DFT results

HSE06+D3 gives C6H3Cl3 [C2/c] (-1.6% biaxial strain in the (001) plane) a calculated minimum direct energy gap of 4.848 eV, an E_strain of 0.168 meV/atom and a mean in-plane stress σ_∥ (positive = tensile) of -0.259 GPa.
DFT (r2SCAN) gives Y3Rh2PtIn3 intermetallic [#189] a volumetric mass density of 8.728 g cm⁻³, an average nearest-neighbor distance of 2.864 Å, an a-axis lattice constant of 7.527 Å, a unit-cell edge length c of 3.924 Å and a mean Pt-site bond distance (CN = 6) of 2.774 Å.
hybrid DFT (HSE06) predicts that HfTiSnS6 [R-3] has a calculated electronic band gap of 0.99 eV.
PBEsol+SOC predicts that Hf3VCo4 intermetallic [#123] has an electronic density of states near the Fermi level (within about 0.2 eV) of 1.141 states/eV per atom, a maximum spin magnetic moment on a single atom of 0.916 μB and a largest absolute orbital contribution to an atom's magnetic moment of 0.051 μB.
DFT (LDA) predicts that PbCl2-type calcium difluoride has a bulk modulus B_0 of 104 GPa. In experiments on it, the bulk modulus is 74 GPa (α-PbCl2 type, high-pressure phase, extrapolated to zero pressure).
PET-OMAD-S+D3(BJ) (machine-learned potential) gives LaF2I [R-3m] (-1.5% biaxial strain in the (0001) plane) a V/N of 20.7 Å^3/atom.
DFT (r2SCAN) predicts that ZrTiPd2Si2 [R3m] (+1.6% biaxial strain in the (11-20) plane) has a hole effective mass m_h* harmonically averaged over directions of 0.679 mₑ, a median optical transition energy of 2.782 eV, an E_strain of 7.058 meV/atom and a mean in-plane stress σ_∥ (positive = tensile) of 3.982 GPa.
SevenNet-l3i5+D3(BJ) (machine-learned potential) predicts that K4ThSe4 [C2/m] has an E_form of -1.46 eV/atom.
hybrid DFT (HSE06) gives indium lead carbide (In2PbC) [#194] an electronic density of states near the Fermi level (within about 0.2 eV) of 0.218 states/eV per atom.
DFT (r2SCAN) gives Co3CuAl6 intermetallic [#156] a V/N of 13.6 Å^3/atom.
PET-OMat-S (machine-learned potential) gives CoPtAl2 [P21] (-1.5% uniaxial strain along [100]) a V/N of 13.5 Å^3/atom.
MS1 predicts that Y2Ir2Co intermetallic [#71] (15 GPa) has a net magnetization of 0.35 μB per atom.
DFT-PBEsol predicts that PdNiIn2Bi intermetallic [#156] (remark: without LO-TO splitting) has a maximum zone-center phonon frequency (no LO-TO splitting) of 171 cm-1.
DFT (LDA) gives Sb3S3O [#176] an E_form of -0.54 eV/atom.
evGW@r2SCAN predicts that ScB6As7 [#146] has a calculated electronic band gap of 1.94 eV.
DFT (r2SCAN) predicts that NbRu5CoAl5 intermetallic [#119] (3 GPa) has a ΔV/V_0 of -1.303 %.
DFT-PBEsol gives Y3PdZn2 intermetallic [#123] (+2.4% uniaxial strain parallel to [001]) a V/N of 21.5 Å^3/atom.
DFT (r2SCAN) predicts that B2In3N4P [I-4m2] has a V/N of 12.7 Å^3/atom.
DFT (r2SCAN) gives Rb2CaBr2I2 [#139] an average electron effective mass of 0.35 mₑ.
rVV10 gives Si4H8N2S2 [C2/c] a V/N of 13.8 Å^3/atom.
evGW@r2SCAN predicts that Cu4Zr2Te5S [#8] has a calculated electronic band gap of 0.70 eV.
MACE-MPA-0 (machine-learned potential) gives MnCuGa2 [P4/mmm] a V/N of 13.7 Å^3/atom.
hybrid DFT (HSE06) gives Cs2IrCl2Br4 [#139] a net magnetization of 0.11 μB per atom.
DFT (r2SCAN) predicts that Cd6HgS3Te4 [R3m] has an E_form of -0.56 eV/atom.